Computed values

ZrB₁₂ (110) (Fm3̄m) on Na₂S₅ (011) (Pnma) was studied in r2SCAN+rVV10 with HSE06 band edges (remark: this method failed a lab check: a barrier's change between two metals on one substrate), where its Schottky barrier height for electrons equals 2.27 eV and its Schottky barrier height for holes equals 0.513 eV.

Within r2SCAN+rVV10, Nb₃Au (111) (Pm3̄n) with an Ag (111) (Fm3̄m) overlayer is found to have a separation work of 2.83 J m⁻², a minimum atom–atom distance between film and substrate of 2.72 angstrom and a contact potential difference Φ(Ag) − Φ(Nb₃Au) of 0.679 eV.